Computed values

Task: estimate the revTPSS result for calcium tungstate in I41/a, tetragonal.
Answer: C33 125 GPa, C44 29.7 GPa and C66 35.3 GPa
When it is measured, the C33 is 125 GPa (scheelite, single crystal, 298 K), the C44 is 34 GPa (single crystal, 293 K) and the C66 is 44.9 GPa (single crystal, 293 K).